SrZrTeO6 (P312, No. 149); r²SCAN; formation energy from the elements: -2.53 eV/atom
Ag3Cr2F12 (P-3, No. 147); r2SCAN+U; formation energy from the elements: -2.07 eV/atom
Be3AlC2 (P63/mmc, No. 194); PBEsol; formation energy from the elements: -0.19 eV/atom
NiSiSe (P213, No. 198); PBE; formation energy from the elements: -0.29 eV/atom
Na2Co2Al2O7 (P-31m, No. 162); r²SCAN; formation energy from the elements: -2.17 eV/atom
YGaGe (P3m1); r²SCAN; formation energy from the elements: -0.73 eV/atom
Pd7Se2 (P21/c, No. 14); r²SCAN; formation energy from the elements: -0.17 eV/atom
Zr3SbH (Pm-3m, No. 221); r²SCAN; formation energy from the elements: -0.56 eV/atom
tetragonal cesium azide (I4/mcm, No. 140); r²SCAN; formation energy from the elements: -0.19 eV/atom [measured: formation enthalpy = -2.4 kcal/mol, or -0.026 eV/atom (298 K)]
FeGa2SiO6 (P-1); PBE; formation energy from the elements: -1.86 eV/atom
Ti3Co4Si4 (Immm, No. 71); PBE; formation energy from the elements: -0.74 eV/atom
MnVF6 (R-3); r²SCAN; formation energy from the elements: -3.08 eV/atom
NiI4 (C2/m); r2SCAN+rVV10; formation energy from the elements: -0.13 eV/atom
ordered SrSb0.5As0.5 (P31m, No. 157); r²SCAN; formation energy from the elements: -1.21 eV/atom
Li2CuF6 (P42/mnm, No. 136); r²SCAN; formation energy from the elements: -2.15 eV/atom
La2Pd2AgAl5 (Ibam); r²SCAN; formation energy from the elements: -0.70 eV/atom
Ta5Ni2Ge (Fmmm, No. 69), non-spin-polarized; r²SCAN; formation energy from the elements: -0.25 eV/atom
K2NiO2 (Immm, No. 71); PBE; formation energy from the elements: -1.08 eV/atom
Na2MgH4 (Cmce, No. 64); r²SCAN; formation energy from the elements: -0.29 eV/atom
ordered Na0.2Li0.8F (C2/m, No. 12); HSE06; formation energy from the elements: -2.98 eV/atom
YCo3H2 (R-3m); r²SCAN; formation energy from the elements: -0.20 eV/atom
ordered NaBr0.5Cl1.5 (R-3m, No. 166); r²SCAN; formation energy from the elements: -1.41 eV/atom
CsScSnSe3 (Cmcm); r²SCAN; formation energy from the elements: -1.34 eV/atom
Rb2NpO4 (I4/mmm, No. 139); r²SCAN; formation energy from the elements: -2.71 eV/atom
BiCd2I7 (P-1, No. 2); r2SCAN+rVV10; formation energy from the elements: -0.57 eV/atom
rubidium lead bromide (Pnma, No. 62); r2SCAN+rVV10; formation energy from the elements: -1.41 eV/atom
cubic perovskite thallium cadmium chloride; r²SCAN; formation energy from the elements: -1.29 eV/atom
KAu3Te2 (C2/m, No. 12); r²SCAN; formation energy from the elements: -0.33 eV/atom
CsMgAs (P4/nmm, No. 129); r2SCAN+rVV10; formation energy from the elements: -0.86 eV/atom
GeSi2O6 (Cm, No. 8); r²SCAN; formation energy from the elements: -2.57 eV/atom
LiNiF4 (P21/c, No. 14); r²SCAN; formation energy from the elements: -2.40 eV/atom
Ca3As4 (Ibam); r²SCAN; formation energy from the elements: -1.10 eV/atom